First-principles data

We ran r2SCAN meta-GGA on BaIr2Ga9 [P6/mmm] and found that its unit-cell parameter a is 8.131 Å and its unit-cell edge length c is 4.027 Å. We ran r2SCAN meta-GGA on Bi_Te in RbK2TeH [P4/mmm, No. 123] (1 in 8) and found that its unit-cell parameter a is 5.418 Å, its unit-cell edge length c is 5.544 Å, its average nearest-neighbor distance at the 12-coordinate dopant site is 3.908 Å and its relative variation of the volume per atom is 1.167 %. When Hf_Zr in ZrPdNiSn [F-43m, No. 216] (1 in 8) is calculated with r2SCAN meta-GGA, the unit-cell parameter a is 6.442 Å, the average nearest-neighbor distance at the 8-coordinate dopant site is 2.745 Å and the relative variation of the volume per atom is -0.170 %. When Au_Mg in CaMgAg4 [F-43m, No. 216] (1 in 4) is calculated with r2SCAN meta-GGA, the unit-cell parameter a is 7.876 Å, the average nearest-neighbor distance at the 16-coordinate dopant site is 3.291 Å and the relative variation of the volume per atom is -0.858 %.